Simulation summary

We ran r2SCAN+rVV10 on the reaction [C4H7O2]* + HfCl4 → Cl* + [C4H7O2]HfCl3* at a full inhibitor layer of butanoic acid (bound by nPrCOOH + OH* → C4H7O2* + H2O; 5.0 per nm²) on amorphous HfO₂ film surface with an areal OH density of 6.7/nm² (slab cell with a surface area of 1.19 nm²) (remark: an unconfirmed saddle; one patch of a glass that a learned potential made) and found that its reacting Hf-O distance at the transition state (shorter of two) is 2.66 Å, its reacting Hf-O distance at the transition state (longer of two) is 3.19 Å, its reacting Cl-Hf distance at the transition state (shorter of two) is 2.30 Å and its reacting Cl-Hf distance at the transition state (longer of two) is 4.42 Å.